Computed values

When wurtzite Al0.75Sc0.25N with Be on 2.08% of the cation sites and O on 2.08% of the anion sites (stress-free, one quasi-random Al35Sc12BeN47O cell) is calculated with DFT-r2SCAN (remark: the same calculation in r2SCAN+rVV10 missed its lab check), the optical permittivity perpendicular to c is 4.73 and the optical permittivity along c is 4.96.
We ran r2SCAN ΔSCF on r2SCAN+rVV10 geometries on a Cl atom (bonded to Hf of the surface; accepting an H bond from N, accepting an H bond from O) of reacted SiMe3Cl (split into C3H9Si (on N) and Cl (on Hf)) on aminated monoclinic HfO2(001), with 3.8 bridging NH2 and 3.8 bridging OH per nm² (coverage 0.95 per nm²) (remark: not checked against measurements; the surface is metastable, as it has a lower form; other products may be lower) and found that its core-level Cl 2p3/2 binding-energy shift (relative to Cl bonded to Si in gaseous SiMe3Cl) is -3.20 eV, its initial-state part of the Cl 2p3/2 shift (relative to Cl bonded to Si in gaseous SiMe3Cl) is -1.68 eV and its final-state (screening) part of the Cl 2p3/2 shift (relative to Cl bonded to Si in gaseous SiMe3Cl) is -1.52 eV.
When the aqueous oxidation of the Si-Si bond of SiH(SiH3)F-SiH3 (a cluster model of silicon) by HO2⁻ (3 further explicit waters, etchant at 1 mol/L, multistep oxidation) is calculated with DLPNO-CCSD(T)/CBS//B3LYP-D4 plus ωB97M-V/SMD solvation (remark: this method missed its lab check; no saddle was found, so a constrained structure stands in for it), the Gibbs energy of the first transition state relative to the separated reactants (Si-O forms, 25 °C) is 26.5 kJ/mol.
We ran HSE06 on r2SCAN+rVV10 geometries on layered h-AlN (constrained flat) with 8.33% La on the cation sublattice and the dopants restricted to every other c-plane (σ = 0, Al44La4N48 supercell) (remark: this method missed its lab check) and found that its calculated band gap (counting any defect levels) is 3.07 eV.
When a Ga atom (bonded to 4 O; 3.32 Å from the defect) at interstitial H (charge -1; as a hydroxyl; nearest metals Ga at 2.4 Å, Ga at 2.4 Å, Zn at 2.6 Å, Zn at 3.1 Å and Zn at 3.1 Å) in InGaZnO4 in the amorphous state is calculated with DFT-r2SCAN (remark: not checked against measurements; a learned potential made the glass; metals trap two of the electrons, and in HSE06 such forms are almost never as stable as charge +1; includes a lasting rearrangement of the glass; without the cell's charged background, about 0.2 eV higher per unit of positive charge; with the core hole its sign may differ), the initial-state Ga 1s binding-energy shift (relative to its element's mean in the defect-free film) is 0.28 eV and the initial-state Ga 1s binding-energy shift (relative to the same atom without the defect) is 0.14 eV.
We ran ωB97X-D3(BJ) on the gas-phase ligand exchange Mo(CH2CHCH2)Cp(CO)2 + AlCl3 → MoCpCl(CO)2 + Al(CH2CHCH2)Cl2 and found that its Mo-C distance (reacting bond in the first reactant) is 2.20 Å, its Mo-C Mayer bond order (reacting bond in the first reactant) is 1.98, its Hirshfeld charge on the Mo in the first reactant is 0.38 e, its Al-Cl distance (reacting bond in the second reactant) is 2.07 Å, its Al-Cl Mayer bond order (reacting bond in the second reactant) is 1.27 and its Hirshfeld charge on the Al in the second reactant is 0.54 e.
When single ruthenium atom on free-standing graphene with a C monovacancy under a 4% biaxial tensile strain is calculated with RPBE on r2SCAN+rVV10 geometries (remark: the same calculation in r2SCAN+rVV10 missed its lab check), the binding energy (at its deepest site, against the free atom, positive if bound) is 8.89 eV, the energy relative to the free atom (at the transition state for passing through) is -6.39 eV, the energy relative to an adatom on the pristine sheet (at its deepest site) is -7.46 eV and the energy relative to an adatom on the pristine sheet (at the transition state for passing through) is -4.96 eV.
We ran optB88-vdW//rev-vdW-DF2 on the reaction Cu(acac)* + H* → Cu* + Hacac* on Cu(111) (Hacac: acetylacetone (enol), acac: acetylacetonate) (remark: the same calculation in rev-vdW-DF2 missed its lab check; the saddle is only one stage's, and another may be higher; DFT didn't follow the whole path) and found that its activation barrier from the separately adsorbed reactants is 0.92 eV.
We ran ωB97M-V//ωB97X-D3(BJ) on the gas-phase dissociation WF5(SH)⁺ → WF5 + SH⁺ (remark: not checked against measurements) and found that its dissociation energy at 0 K is 2.58 eV.
We ran r2SCAN+rVV10 on hydroxylated bixbyite Y2O3(111), with 3.1 bridging OH per nm², after adsorbing 0.5 HF per nm² (1.94 nm² cell) (remark: from a provisional projection) and found that its mean F-Y ICOHP (added F bonded to 3 Y) is -2.09 eV and its mean F-Y bond order ICOBI (added F bonded to 3 Y) is 0.23.
When one Cl2 molecule on free-standing pristine hexagonal bilayer SiO2 (in its physisorption well) is calculated with r2SCAN+rVV10, the distance of its centre of mass from the sheet's mid-plane is 4.82 Å, the acute angle between the molecule's axis and the sheet's normal is 58 degrees, the Bader charge of the molecule is 0.00 e, the shortest distance from the molecule's Cl to the sheet's O is 3.10 Å, the shortest distance from the molecule's Cl to the sheet's Si is 3.87 Å and the Cl-Cl bond length in the molecule is 1.982 Å.
We ran RPBE//rev-vdW-DF2 on the elementary reaction SiI* → I* + Si* on the Si-terminated (011) surface of IrSi in the b < a < c axis setting (remark: an adsorbate has partly split) and found that its activation barrier from the adsorbed reactant is 0.05 eV.
We ran r2SCAN-D4/SMD//B3LYP-D4 on the aqueous cleavage of the Si-N bond of Si(NH2)3-NHSiH3 (a cluster model of silicon nitride) by H2O2 (keeping its O-O bond) (with 3 extra explicit water molecules and 1 M etchant, via an associative route) (remark: this method missed its lab check) and found that its Gibbs energy of the reactant complex relative to the separated reactants (25 °C) is 4.9 kJ/mol, its Gibbs energy of the first transition state relative to the separated reactants (Si-O forms, 25 °C) is 44.1 kJ/mol, its Gibbs energy of the first intermediate relative to the separated reactants (adduct, 25 °C) is -13.5 kJ/mol, its Gibbs energy of the second transition state relative to the separated reactants (H transfer, 25 °C) is 21.9 kJ/mol, its Gibbs energy of the second intermediate relative to the separated reactants (adduct, 25 °C) is 15.9 kJ/mol and its Gibbs energy of the third transition state relative to the separated reactants (Si-N breaks, 25 °C) is 25.4 kJ/mol.
We ran ωB97M-V//ωB97X-D3(BJ) on the gas-phase dissociative ionization e⁻ + Mo(CF3)F5 → Mo(CF3)F4 + F⁺ + 2 e⁻ (remark: not checked against measurements) and found that its thermochemical threshold energy at 0 K is 20.76 eV.
When an ordered monolayer of the thiol C18H38S (R-SH → RS* + ½ H2, R = octadecyl) on clean platinum (111) surface (1-molecule cell, 3.75 molecules/nm²) is calculated with rev-vdW-DF2 (remark: this kind of calculation missed its lab check), the monolayer thickness (from the uncoated surface's top atom to the molecules', not counting H) is 17.3 Å.
We ran r2SCAN+rVV10 on the etch step *AlF + HF(g) → *AlF-F + H (on 1 N) (HF splitting its H-F bond) on AlN(0001), with three F for every four top Al atoms (before the step, one N at the site has bonded Al neighbors at 1.91, 1.91, 1.91 and 1.91 Å, simulation cell area 1.00 nm²) (remark: not checked against measurements; a higher saddle may lie on the way; the polar slab has an unscreened field; the saddle covers only a later part of the step) and found that its activation barrier (from the adsorbed state) is 1.21 eV and its transition-state energy (relative to the separated reactants) is -0.35 eV.
We ran transition-state theory on HSE06-D3(BJ)//r2SCAN+rVV10 on the ligand transfer F* + AlCl(CH3)2 → CH3* + AlFCl(CH3), which hands CH3 to a top Al atom (originally bonded to 6 F) on α-AlF3(01-12) at its sixfold site (1.92 nm² cell) (remark: r2SCAN+rVV10 missed its lab check on barriers; a higher saddle may lie on the way; a lower path may exist; the barrier may be largely the molecule's release from another site; the products lie above the transition state; the saddle may be that of another motion) and found that its log10 of the rate constant of crossing the barrier in s⁻¹ (from the adsorbed state, 150 °C) is -5.5, its log10 of the rate constant of crossing the barrier in s⁻¹ (from the adsorbed state, 250 °C) is -2.1 and its log10 of the rate constant of crossing the barrier in s⁻¹ (from the adsorbed state, 350 °C) is 0.2.
We ran a collision-limit estimate on CCSD(T)//PBE0-D3(BJ) on the gas-phase reaction SiH3(NHiPr) → SiH3 + NHiPr (remark: not checked against measurements) and found that its log10 of an upper bound on the high-pressure rate constant in s⁻¹ (200 °C) is -25.6, its log10 of an upper bound on the high-pressure rate constant in s⁻¹ (300 °C) is -17.8 and its log10 of an upper bound on the high-pressure rate constant in s⁻¹ (400 °C) is -12.3.
We ran DFT-r2SCAN on an In atom (bonded to 6 O; 3.41 Å from the defect) at interstitial H (charge -1; as a hydroxyl; nearest metals Ga at 2.4 Å, In at 2.8 Å, In at 3.0 Å, In at 3.1 Å and In at 3.1 Å) in a-In–Ga–Zn–O with cation ratio In:Ga:Zn = 10:1:1 (remark: not checked against measurements; a learned potential made the glass; metals trap two of the electrons, and in HSE06 such forms are almost never as stable as charge +1; includes a lasting rearrangement of the glass; without the cell's charged background, about 0.2 eV higher per unit of positive charge; with the core hole its sign may differ) and found that its initial-state In 1s binding-energy shift (relative to its element's mean in the defect-free film) is -0.36 eV and its initial-state In 1s binding-energy shift (relative to the same atom without the defect) is 0.07 eV.
We ran HSE06 ΔSCF on r2SCAN geometries on N on O's site next to N on O's site in β-Ga2O3 [C2/m] (charge +2, on the O site with 3 Ga at 1.84 to 1.94 Å, atom: O with 4 Ga at 1.91 to 2.07 Å, 3.2 Å from the defect) (remark: such values missed their lab check) and found that its core-level O 1s binding-energy shift (relative to the same site in the perfect crystal) is 0.91 eV and its core-level O 1s binding-energy shift (relative to the mean over O's sites in the perfect crystal) is 1.01 eV.
We ran scalar-relativistic CCSD(T) on the cobalt–rubidium neutral-atom pair in isolation (lowest-energy state found, classical scattering from the repulsive branch, as a function of c.m. collision energy) (remark: not checked against measurements) and found that its momentum-transfer cross section (at 100 eV) is 3.69 Å², its momentum-transfer cross section (at 300 eV) is 2.35 Å², its momentum-transfer cross section (at 1000 eV) is 1.33 Å² and its momentum-transfer cross section (at 3000 eV) is 0.678 Å².
We ran detailed balance with unit sticking on optB88-vdW//rev-vdW-DF2 on SiCl3N(CH3)2 adsorbed on Si-terminated TiSi(210) (axes b < c < a) (remark: the same calculation in rev-vdW-DF2 missed its lab check on binding energies) and found that its log10 of the desorption rate constant in s⁻¹ (200 °C) is 7.4, its log10 of the desorption rate constant in s⁻¹ (300 °C) is 9.1 and its log10 of the desorption rate constant in s⁻¹ (400 °C) is 10.2.
We ran PBE0-D3(BJ)//ωB97X-D3(BJ) on the gas-phase dissociative ionization e⁻ + PdBr → Pd⁺ + Br + 2 e⁻ (remark: not checked against measurements; includes a large, rough spin-orbit shift) and found that its thermochemical threshold energy at 0 K is 10.83 eV.
We ran harmonic transition-state theory on RPBE//rev-vdW-DF2 on the reaction of Al(CH3CH(CH2)CH3)3Cl* with Rh(CO)2* to give Al(CH3CH(CH2)CH3)2Cl* and Rh(CH3CH(CH2)CH3)(CO)2* on the Al/Rh-terminated (110) surface of RhAl (remark: an adsorbate has partly split) and found that its log10 of the backward rate constant in s⁻¹ (300 °C, per site at unit coverages) is 4.5.